DFT results

According to Boltzmann equation in r²SCAN+U, with Bi's mass set to 114.8, BiMn2O5 (Pbam) (temperature: 300, mass of: Bi, mass: 114.8) (remark: without scattering by spins) has a lattice thermal conductivity along the b axis at 300 K (BTE, r2SCAN+U) with the atomic mass of one element modified of 5.72 W m-1 K-1 and a lattice thermal conductivity along the c axis at 300 K (BTE, r2SCAN+U, one element's mass altered) of 6.66 W m-1 K-1.
According to Boltzmann equation in r²SCAN+U, with Be's mass set to 27, CuBeO2 (P42/mmc) (temperature: 300, mass of: Be, mass: 27.0) (remark: without scattering by spins) has a lattice thermal conductivity along the b axis at 300 K (BTE, r2SCAN+U) with the atomic mass of one element modified of 69.01 W m-1 K-1 and a lattice thermal conductivity along the c axis at 300 K (BTE, r2SCAN+U, one element's mass altered) of 39.32 W m-1 K-1.
According to Boltzmann equation in r²SCAN+U, with W's mass set to 96, ordered W<sub>0.5</sub>Mo<sub>0.5</sub>O<sub>2</sub> (Cmmm) (temperature: 300, mass of: W, mass: 96.0) (remark: without scattering by spins) has a lattice thermal conductivity along the b axis at 300 K (BTE, r2SCAN+U) with the atomic mass of one element modified of 30.54 W m-1 K-1 and a lattice thermal conductivity along the c axis at 300 K (BTE, r2SCAN+U, one element's mass altered) of 66.26 W m-1 K-1.
According to Boltzmann equation in r²SCAN+U, with O's mass set to 40, CuPdO2 (Pmna) (temperature: 300, mass of: O, mass: 40.0) (remark: without scattering by spins) has a lattice thermal conductivity along the b axis at 300 K (BTE, r2SCAN+U) with the atomic mass of one element modified of 40.50 W m-1 K-1 and a lattice thermal conductivity along the c axis at 300 K (BTE, r2SCAN+U, one element's mass altered) of 43.31 W m-1 K-1.
At the Boltzmann equation in r²SCAN+U, with Zn's mass set to 58.7 level, ZnNiO<sub>2</sub> (P4/mmm) (temperature: 300, grain: 20, mass of: Zn, mass: 58.7) (remark: without scattering by spins) shows a lattice thermal conductivity along the b axis at 300 K (BTE, r2SCAN+U) with the atomic mass of one element modified of 21.38 W m-1 K-1, a lattice thermal conductivity along the c axis at 300 K (BTE, r2SCAN+U, one element's mass altered) of 19.54 W m-1 K-1 and an average lattice thermal conductivity for a grain size of 20 nm at 300 K (BTE, r2SCAN+U, atomic mass of one element changed) of 6.36 W m-1 K-1.
At the Boltzmann equation in r²SCAN+U, with K's mass set to 23 level, KMoO<sub>2</sub> (R-3m) (temperature: 300, mass of: K, mass: 23.0) (remark: without scattering by spins) shows a lattice thermal conductivity along the b axis at 300 K (BTE, r2SCAN+U) with the atomic mass of one element modified of 20.14 W m-1 K-1 and a lattice thermal conductivity along the c axis at 300 K (BTE, r2SCAN+U, one element's mass altered) of 6.84 W m-1 K-1.
According to Boltzmann equation in r²SCAN+U, with Hg's mass set to 23, HgNiO<sub>2</sub> (R-3m) (temperature: 300, mass of: Hg, mass: 23.0) (remark: without scattering by spins) has a lattice thermal conductivity along the b axis at 300 K (BTE, r2SCAN+U) with the atomic mass of one element modified of 21.86 W m-1 K-1 and a lattice thermal conductivity along the c axis at 300 K (BTE, r2SCAN+U, one element's mass altered) of 28.33 W m-1 K-1.
According to Boltzmann equation in r²SCAN+U, with W's mass set to 52, WBO<sub>3</sub> (R-3c) (temperature: 300, mass of: W, mass: 52.0) (remark: without scattering by spins) has a lattice thermal conductivity along the b axis at 300 K (BTE, r2SCAN+U) with the atomic mass of one element modified of 40.95 W m-1 K-1 and a lattice thermal conductivity along the c axis at 300 K (BTE, r2SCAN+U, one element's mass altered) of 39.26 W m-1 K-1.
According to Boltzmann equation in r²SCAN+U, with Mo's mass set to 45, MoBO3 (R-3c) (temperature: 300, mass of: Mo, mass: 45.0) (remark: without scattering by spins) has a lattice thermal conductivity along the b axis at 300 K (BTE, r2SCAN+U) with the atomic mass of one element modified of 44.46 W m-1 K-1 and a lattice thermal conductivity along the c axis at 300 K (BTE, r2SCAN+U, one element's mass altered) of 41.60 W m-1 K-1.
At the Boltzmann equation in r²SCAN+U, with In's mass set to 96 level, InMo(BO3)2 (R-3) (temperature: 300, mass of: In, mass: 96.0) (remark: without scattering by spins) shows a lattice thermal conductivity along the b axis at 300 K (BTE, r2SCAN+U) with the atomic mass of one element modified of 23.80 W m-1 K-1 and a lattice thermal conductivity along the c axis at 300 K (BTE, r2SCAN+U, one element's mass altered) of 20.60 W m-1 K-1.
At the Boltzmann equation in r²SCAN+U, with Mg's mass set to 58.7 level, MgNiO<sub>2</sub> (R-3m) (temperature: 300, grain: 20, mass of: Mg, mass: 58.7) (remark: without scattering by spins) shows a lattice thermal conductivity along the b axis at 300 K (BTE, r2SCAN+U) with the atomic mass of one element modified of 25.16 W m-1 K-1, a lattice thermal conductivity along the c axis at 300 K (BTE, r2SCAN+U, one element's mass altered) of 26.50 W m-1 K-1 and an average lattice thermal conductivity for a grain size of 20 nm at 300 K (BTE, r2SCAN+U, atomic mass of one element changed) of 8.28 W m-1 K-1.
At the Boltzmann equation in r²SCAN+U, with Pd's mass set to 144 level, NiPd(BO<sub>3</sub>)<sub>2</sub> (R-3) (temperature: 300, mass of: Pd, mass: 144.0) (remark: without scattering by spins) shows a lattice thermal conductivity along the b axis at 300 K (BTE, r2SCAN+U) with the atomic mass of one element modified of 32.70 W m-1 K-1 and a lattice thermal conductivity along the c axis at 300 K (BTE, r2SCAN+U, one element's mass altered) of 20.10 W m-1 K-1.